Simulation summary

We ran r²SCAN on ThSc2 (R-3m) and found that its formation energy from the elements is 0.03 eV atom⁻¹.